* Si-I, lattice vacancy, charge -1, spin 1/2, about C2v symmetry, nucleus: Si with 4 Si at 2.36 to 2.37 Å, 6.12 Å from the atom with the most spin, mean of 2 alike: PBEsol on HSE06 geometries (remark: not the lowest state that a search found; the ground state is unsure) atomic spin population (Voronoi partitioning) 0.012 electrons
* 4H-SiC (No. 186), Fe at the Si position, 4H polytype, charge -2, spin 2, on the hexagonal site of Si, about Cs symmetry, nucleus: C with 3 Si at 1.82 to 1.83 Å and 1 Fe at 2.04 Å, 2.04 Å from the atom with the most spin: r2SCAN on HSE06 geometries (remark: sensitive to the k-mesh) atomic spin population (Voronoi partitioning) 0.078 electrons